At the r2SCAN level, tetragonal Cu2Ge2Ho (space group I4/mmm) shows a CIE L* of 75, a color coordinate a* of 4, a color parameter b* of 0.00 and a chroma in the CIE L*a*b* colour space of 4.

According to r2SCAN+rVV10, RbLiSbCl6 (space group P312) has an asymmetry parameter η of the Sb EFG tensor of 0.00, a modulus of the antimony nuclear quadrupole coupling e²Qq/h of 4.85 MHz, a highest-frequency Sb NQR line of 1.45 MHz, a principal component of the electric field gradient at the chlorine site of 17.1 ×10²¹ V/m², an asymmetry parameter η of the Cl EFG tensor of 0.17 and a modulus of the chlorine nuclear quadrupole coupling e²Qq/h of 33.9 MHz.

At the r2SCAN level, La8AuZn2 (space group C2/m) shows an interband contribution to ε2 at 0.5 eV of 94, an interband contribution to ε2 at 0.75 eV of 68, an interband contribution to ε2 at 1 eV of 50, an interband contribution to ε2 at 1.25 eV of 41, an interband contribution to ε2 at 1.5 eV of 36 and an interband contribution to ε2 at 2 eV of 23.

According to r2SCAN, trigonal Cs3Cu2F9K (space group P-3m1) has a hole effective mass in the ab plane of 39 mₑ.

At the HSE06 level, orthorhombic MnSbSe3 (space group Pnma) shows a calculated spin-resolved band gap (one channel) of 1.92 eV.

At the r2SCAN level, Zr2MoRu (space group P4/mmm) shows an energy width ΔE of the hyperbolic window of 0.00 eV and an absorptive part ε2 of the interband dielectric function averaged from 800 to 2500 nm of 31.

According to r2SCAN, monoclinic CoGeV2 (space group P2_1/m) has a net spin moment of 0.00 μB per atom.

According to r2SCAN, cubic IrNbTaZr (space group F-43m) (remark: metallic, and in good metals electrons carry most of the heat) has a B/G of 2.65, a longitudinal acoustic velocity of 4.84 km/s, a shear-wave speed cs of 2.42 km/s, a Debye sound velocity vD of 2.72 km/s, a Debye temperature TD of 312 K and a κL,min of 0.80 W m-1 K-1.

At the r2SCAN with spin–orbit coupling level, rhombohedral AsCa2P (space group R3m) shows a magnitude of the valence-band spin splitting of 0.00 meV and a SOC-induced conduction-band spin splitting of 0.00 meV.

According to r2SCAN, tetragonal IrPt4Rh3 (space group I4/mmm) has a plasma frequency of 7.48 eV, a square root of the mean-square Fermi velocity of 4.50 ×10⁵ m/s, a ρ0λ product of 4.36 ×10⁻¹⁶ Ω m², a smallest intraband plasma frequency of 7.42 eV, a largest intraband plasma frequency of 7.60 eV and a ρ × λ (best axis) of 4.32 ×10⁻¹⁶ Ω m².

At the r2SCAN+U level, rhombohedral BaBr6Pu (space group R-3) shows an average QTAIM charge of Ba of 1.62 e, an average QTAIM charge of Pu of 2.13 e and an average QTAIM charge of Br of -0.62 e.

According to r2SCAN+rVV10 shifted to the HSE06 gap, CsCu2SnCl8 (space group P-1) has a calculated energy difference ΔE (absorption onset minus band gap) of 0.05 eV, a photon energy hν at the 10 per micron onset of direct absorption of 0.96 eV, a direct-transition absorption coefficient α(589 nm) of 1.4 per μm and a maximum theoretical PV efficiency for a 0.5-micrometer-thick absorber (direct absorption only) of 17.1 %.

At the r2SCAN level, MgZr5Zn4 (space group P4/mmm) shows a CIE L* of 81, a color coordinate a* of -1, a color parameter b* of 3 and a chroma in the CIE L*a*b* colour space of 3.

At the r2SCAN+rVV10 level, orthorhombic SbTe3Y4 (space group Cmmm) shows a barycentre of the filled part of the Te 5s band referenced to the Fermi energy of -12.93 eV, a Te 5p orbital occupancy per atom of 4.5 and a barycentre of the filled part of the Te 5p band referenced to the Fermi energy of -4.62 eV.

According to r2SCAN, trigonal GeK2O21S6 (space group P-3) has an average Bader volume per K atom of 20.5 Å3, an average Bader volume per Ge atom of 5.9 Å3, an average Bader volume per S atom of 3.9 Å3 and an average Bader volume per O atom of 16.8 Å3.

At the r2SCAN with spin–orbit coupling level, C22H38O6 (space group P1) shows a magnitude of the valence-band spin splitting of 0.00 meV and a SOC-induced conduction-band spin splitting of 0.00 meV.